DFT results

We ran LAK on r2SCAN geometries on an H atom (neighbours In at 1.88 Å (which has 4 O), In at 1.95 Å (5 O); nearest O at 2.62 and 2.66 Å) at an O vacancy holding one H (charge +1; as H on metal; the missing O was bonded to 3 In; nearest metals In at 2.1 Å, In at 2.2 Å, In at 2.5 Å, Zn at 3.1 Å and Zn at 3.1 Å) in amorphous indium-zinc oxide (2:1 In:Zn) (remark: such values missed their lab check, which had only other elements; a learned potential made the glass) and found that its quadrupole coupling C_Q of ²H is 0.041 MHz and its field-gradient asymmetry η is 0.76.
When an H atom (neighbours Zn at 1.62 Å (which has 3 O), Zn at 1.71 Å (3 O); nearest O at 2.53 and 2.73 Å) at interstitial H (charge -1; as H on metal; nearest metals Zn at 1.6 Å, Zn at 1.7 Å, Zn at 2.5 Å, Zn at 3.0 Å and Ga at 3.0 Å) in amorphous gallium-zinc oxide (1:5 Ga:Zn) is calculated with LAK on r2SCAN geometries (remark: such values missed their lab check, which had only other elements; a learned potential made the glass; usually not the lowest form at this charge; includes a lasting rearrangement of the glass), the quadrupole coupling C_Q of ²H is 0.061 MHz and the field-gradient asymmetry η is 0.53.
When an H atom (neighbours In at 1.78 Å (which has 4 O), Zn at 1.80 Å (3 O); nearest O at 2.48 and 2.57 Å) at an O vacancy holding one H (charge -1; as H on metal; the missing O was bonded to 2 In and 1 Ga; nearest metals In at 1.9 Å, Ga at 1.9 Å, In at 2.4 Å, Zn at 2.6 Å and Zn at 3.3 Å) in a-In–Ga–Zn–O with cation ratio In:Ga:Zn = 2:1:3 is calculated with HSE06 on r2SCAN geometries (remark: such values missed their lab check, which had only other elements; a learned potential made the glass; it may ionize in a larger cell; metals trap two of the electrons, and in HSE06 such forms are almost never as stable as charge +1), the quadrupole coupling C_Q of ²H is 0.070 MHz and the field-gradient asymmetry η is 0.21.
When an H atom (of a hydroxyl; nearest O at 0.979 and 2.06 Å; its O has Zn at 1.94 Å (which has 4 O), Zn at 2.03 Å (4 O), In at 2.49 Å (4 O)) at interstitial H (charge -1; as a hydroxyl; nearest metals Zn at 2.3 Å, Zn at 2.4 Å, In at 3.0 Å, Ga at 3.0 Å and In at 3.0 Å) in amorphous InGaZnO4 quenched at 270 K/ps is calculated with HSE06 on r2SCAN geometries (remark: such values missed their lab check, which had only other elements; a learned potential made the glass; metals trap two of the electrons, and in HSE06 such forms are almost never as stable as charge +1), the quadrupole coupling C_Q of ²H is 0.259 MHz and the field-gradient asymmetry η is 0.02.
When an H atom (neighbours In at 1.78 Å (which has 4 O), Ga at 1.94 Å (4 O); nearest O at 2.36 and 2.42 Å) at an O vacancy with one H 2.6 Å away (charge -1; as H on metal; the missing O was bonded to 3 In; the metals nearest to the vacant site are In at 1.5 Å, In at 2.0 Å, In at 2.3 Å, Ga at 3.1 Å and Zn at 3.2 Å) in amorphous In-Ga-Zn oxide (In:Ga:Zn = 2:3:1) is calculated with r2SCAN (remark: such values missed their lab check, which had only other elements; a learned potential made the glass; metals trap two of the electrons, and in HSE06 such forms are almost never as stable as charge +1), the quadrupole coupling C_Q of ²H is 0.047 MHz and the field-gradient asymmetry η is 0.59.
We ran HSE06 on r2SCAN geometries on an H atom (neighbours In at 1.84 Å (which has 5 O), In at 2.31 Å (6 O); nearest O at 2.32 and 2.36 Å) at interstitial H (charge -1; as H on metal; nearest metals In at 1.8 Å, In at 2.3 Å, Ga at 2.4 Å, Ga at 2.6 Å and Ga at 2.9 Å) in amorphous In-Ga oxide (In:Ga = 3:1) (remark: such values missed their lab check, which had only other elements; a learned potential made the glass; it may ionize in a larger cell; usually not the lowest form at this charge) and found that its quadrupole coupling C_Q of ²H is 0.041 MHz and its field-gradient asymmetry η is 0.41.
We ran HSE06 on r2SCAN geometries on an H atom (neighbours Zn at 1.60 Å (which has 3 O), Zn at 1.73 Å (3 O), Zn at 2.19 Å (3 O); nearest O at 2.42 and 2.63 Å) at an O vacancy holding one H (charge -1; as H on metal; the missing O was bonded to 4 Zn; nearest metals Zn at 1.7 Å, Zn at 1.7 Å, Zn at 1.9 Å, Zn at 2.3 Å and Zn at 3.2 Å) in amorphous indium-zinc oxide (1:2 In:Zn) (remark: such values missed their lab check, which had only other elements; a learned potential made the glass; it may ionize in a larger cell; metals trap two of the electrons, and in HSE06 such forms are almost never as stable as charge +1) and found that its quadrupole coupling C_Q of ²H is 0.057 MHz and its field-gradient asymmetry η is 0.79.
When an H atom (of a hydroxyl; nearest O at 0.979 and 2.12 Å; its O has Ga at 2.15 Å (which has 5 O), In at 2.16 Å (5 O), In at 2.35 Å (6 O)) at interstitial H (charge +1; as a hydroxyl; nearest metals Ga at 2.5 Å, In at 2.6 Å, In at 2.9 Å, Ga at 3.1 Å and Ga at 3.2 Å) in amorphous indium-gallium oxide (1:1 In:Ga) is calculated with HSE06 on r2SCAN geometries (remark: such values missed their lab check, which had only other elements; a learned potential made the glass), the quadrupole coupling C_Q of ²H is 0.258 MHz and the field-gradient asymmetry η is 0.07.
We ran LAK on r2SCAN geometries on an H atom (neighbours Ga at 1.55 Å (which has 3 O), Ga at 1.93 Å (4 O); nearest O at 2.42 and 2.47 Å) at an O vacancy with one H 2.9 Å away (charge -1; as H on metal; the missing O was bonded to 3 Ga; the metals nearest to the vacant site are Ga at 1.3 Å, Ga at 1.6 Å, Ga at 2.6 Å, Ga at 3.5 Å and Ga at 3.5 Å) in a-Ga2O3 (remark: such values missed their lab check, which had only other elements; a learned potential made the glass; metals trap two of the electrons) and found that its quadrupole coupling C_Q of ²H is 0.105 MHz and its field-gradient asymmetry η is 0.03.
We ran r2SCAN on an H atom (neighbours Ga at 1.68 Å (which has 3 O), Ga at 1.97 Å (4 O); nearest O at 2.64 and 2.72 Å) at an O vacancy holding two H (charge +2; as one H on metal and a hydroxyl; the missing O was bonded to 3 Ga; nearest metals Ga at 2.0 Å, Ga at 2.1 Å, Ga at 2.3 Å, Ga at 2.8 Å and Ga at 3.1 Å) in amorphous indium-gallium oxide (1:2 In:Ga) (remark: such values missed their lab check, which had only other elements; a learned potential made the glass) and found that its quadrupole coupling C_Q of ²H is 0.060 MHz and its field-gradient asymmetry η is 0.18.
We ran r2SCAN on an H atom (neighbours Zn at 1.57 Å (which has 3 O), Zn at 1.88 Å (4 O); nearest O at 2.35 and 2.83 Å) at interstitial H (charge -1; as H on metal; nearest metals Zn at 1.6 Å, Zn at 1.9 Å, Zn at 2.7 Å, Ga at 2.9 Å and Zn at 3.3 Å) in amorphous In-Ga-Zn oxide (In:Ga:Zn = 1:3:6) (remark: such values missed their lab check, which had only other elements; a learned potential made the glass; usually not the lowest form at this charge; includes a lasting rearrangement of the glass) and found that its quadrupole coupling C_Q of ²H is 0.065 MHz and its field-gradient asymmetry η is 0.32.
We ran HSE06 on r2SCAN geometries on an H atom (of a hydroxyl; nearest O at 0.984 and 1.98 Å; its O has Zn at 1.96 Å (which has 3 O), Zn at 2.13 Å (4 O), Zn at 2.25 Å (4 O)) at an O vacancy holding two H (charge +2; as one H on metal and a hydroxyl; the missing O was bonded to 1 Ga and 2 Zn; nearest metals Ga at 1.7 Å, Zn at 2.1 Å, Zn at 2.1 Å, Zn at 2.9 Å and Zn at 3.8 Å) in amorphous gallium-zinc oxide (1:1 Ga:Zn) (remark: such values missed their lab check, which had only other elements; a learned potential made the glass) and found that its quadrupole coupling C_Q of ²H is 0.243 MHz and its field-gradient asymmetry η is 0.02.